Simulation summary

We ran HSE06 hybrid DFT on Ta₂V₆Pd (Immm, #71) and found that its formation enthalpy is -0.12 eV per atom.
We ran GGA-PBEsol on the (010) surface of PtNi2 (C2/m) (5.5 Å film) and found that its N(E) within ~0.2 eV of EF is 1.627 states/eV per atom, its spin polarization near the Fermi level is -59.72 % and its largest atomic spin magnetic moment is 0.881 μ_B.
We ran PBEsol+DMFT on Ti substituting for Zr (site 2 of 2) in Hf2Zr3CrN6 (P-3m1) (1 in 9) and found that its largest long-lived d-shell local moment in the paramagnetic state is 1.897 μ_B and its max. instantaneous d moment is 2.413 μ_B.
When Ca₆Mg₂O (Fm-3m, #225) is calculated with r2SCAN meta-GGA, the length of lattice vector a is 10.24 Å.